Simulation summary

At the MACE-MPA-0 (machine-learned potential) level, La<sub>3</sub>SnO (Imm2, No. 44) (remark: without LO-TO splitting) shows a maximum zone-center phonon frequency (no LO-TO splitting) of 286 cm⁻¹.